[r2SCAN meta-GGA] trigonal Mo3VS5Se3 (space group P3m1), neutral Mo monovacancy (site 1 of 3), 36-atom host supercell, chemical potentials taken from the elemental phases (remark: doubtful: it includes the strain energy of another functional's geometry): formation energy = 5.97 eV
[DFT (PBEsol)] monoclinic NbTe4 (space group C2/c), Ge at the Nb position, 1 in every 6 substituted (remark: doubtful): substitution energy = 2.57 eV
[DFT-LDA] SrCuBi (space group P63/mmc), (11-20) surface, 9.2 Å film: calculated smallest direct gap = 0.390 eV
[DFT (PBEsol)] AlPSiS, neutral S antisite on the P site in a sheet, calculated in a cell of 48 atoms (remark: doubtful): net spin moment of the cell = 0.475 μB, largest spin moment on one atom = 0.005 μB